DFT results

* amorphous Hf59Nb20Si11Al10 oxide: r2SCAN+rVV10 (remark: a learned potential made the glass) density 6.912 g/cm³, Young's modulus 117 GPa, mean coordination of the cations 5.71, mean bond length 2.011 Å, formation energy -3.38 eV/atom